{"compound": "balanced reaction W(CH3)6(g) + 3 CH3OH(g) ⟶ W(s) + 6 CH4(g) + 3 HCHO(g)", "method": "ωB97M(2) with measured sublimation enthalpies", "remark": "the same calculation in ωB97M-V missed its lab check", "enthalpy of reaction at 298 K [eV]": -4.20}
{"compound": "reaction Pt(acac)2(g) + 23 H2O2(g) → Pt(s) + 10 CO2(g) + 30 H2O(g)", "system": "acac: acetylacetonate", "method": "CCSD(T) with measured sublimation enthalpies", "enthalpy of reaction at 298 K [eV]": -77.64}